The (100) facet of Ge3 Nb4 Ti1 (I4/mcm) (10.1 Å thick layer) was studied in r²SCAN, where its average DOS within approximately ±0.2 eV of the Fermi level equals 0.816 states/eV per atom.

Within OFR2, the (110) facet of Ag7 Au3 (C2/m) (7.8 Å thick layer) is found to have an average DOS within approximately ±0.2 eV of the Fermi level of 0.302 states/eV per atom.

Within HSE06, the (100) facet of Cu2 Hf1 Pd5 (I4/mmm) (10.0 Å thick layer) is found to have an average DOS within approximately ±0.2 eV of the Fermi level of 0.196 states/eV per atom.

Within PBEsol, the (10-10) surface of CuGe (P63/mmc) (13.1 Å film) is found to have an average DOS within approximately ±0.2 eV of the Fermi level of 0.435 states/eV per atom.

The (10$\bar{1}$0) facet of Al3 Nb2 Rh1 (P6$_3$/mmc) (9.0 Å thick layer) was studied in HSE12, where its average DOS within approximately ±0.2 eV of the Fermi level equals 0.314 states/eV per atom.

Within HSE06, the (11-20) surface of Zr4AuGaN2 (P-6m2) (4.9 Å film) is found to have an average DOS within approximately ±0.2 eV of the Fermi level of 0.467 states/eV per atom.

Within r²SCAN+SOC, the (001) surface of Sc3GeS2 (Immm) (5.6 Å film) is found to have an average DOS within approximately ±0.2 eV of the Fermi level of 0.540 states/eV per atom.

Within r²SCAN, a (101) film of W2Mo (about 12 Å thick ({310} on the underlying cubic axes), with V for the outermost W) is found to have an average DOS within approximately ±0.2 eV of the Fermi level of 0.665 states/eV per atom.

Within HSE06, the (10-10) surface of Sc4IrCu2Al (R-3m) (4.0 Å film) is found to have an average DOS within approximately ±0.2 eV of the Fermi level of 0.709 states/eV per atom.

Within r²SCAN, the (11$\bar{2}$0) facet of Ca1 Cu2 Ge2 Y1 (P$\bar{3}$m1) (4.2 Å thick layer) is found to have an average DOS within approximately ±0.2 eV of the Fermi level of 0.530 states/eV per atom.

Within HISS, the (001) facet of Mo6 Nb2 Ti1 (P$\bar{1}$) (15.1 Å thick layer) is found to have an average DOS within approximately ±0.2 eV of the Fermi level of 0.562 states/eV per atom.

The (11-20) surface of PtNi2Cu3 (P3m1) (7.8 Å film) was studied in r²SCAN, where its average DOS within approximately ±0.2 eV of the Fermi level equals 0.692 states/eV per atom, its spin polarisation in the vicinity of the Fermi level equals -44.74 % and its largest local spin magnetic moment μ$_{spin}$ equals 1.120 μB.

Within rMGGAC, BaLa3 (P4/mmm) is found to have an average DOS within approximately ±0.2 eV of the Fermi level of 1.627 states/eV per atom and an avg. Fermi velocity v$_F$ of 2.723 10⁵ m/s.

Ag4 Al5 (I4/mmm) was studied in r²SCAN, where its average DOS within approximately ±0.2 eV of the Fermi level equals 0.331 states/eV per atom.

Within r²SCAN-L, the (10-10) surface of Au5Cu (P-62m) (12.7 Å film) is found to have an average DOS within approximately ±0.2 eV of the Fermi level of 0.266 states/eV per atom.

The (110) surface of HfPt2Au (P4/mmm) (7.3 Å film) was studied in HSE06, where its average DOS within approximately ±0.2 eV of the Fermi level equals 0.343 states/eV per atom.